DFT results

Compound & Space group & Theory & Result \\
\hline
NaTlHg₂Cl₈ (sodium thallium mercury chloride) & #2 & r2SCAN+rVV10 & hole eff. mass (2° from [11̄0]) 0.64 m_0; hole eff. mass (6° from [111]) 9.6 m_0; hole eff. mass (3° from [111̄]) 22 m_0 \\
La₄In₂C (lanthanum indium carbide) & #141 & r2SCAN meta-GGA & ε2 at 0.5 eV excluding the intraband (Drude) term 32; ε2 at 0.75 eV excluding the intraband (Drude) term 30; ε2 at 1 eV excluding the intraband (Drude) term 29; ε2 at 1.25 eV excluding the intraband (Drude) term 35; ε2 at 1.5 eV excluding the intraband (Drude) term 32; ε2 at 2 eV excluding the intraband (Drude) term 21 \\
C17H16HgO2S2 & P21 & r2SCAN+rVV10 & formation energy -0.07 eV per atom \\
YCoGa6 & P4/mmm & r2SCAN meta-GGA & (ρλ)_max (worst transport axis) 19.3 ×10⁻¹⁶ Ω m² \\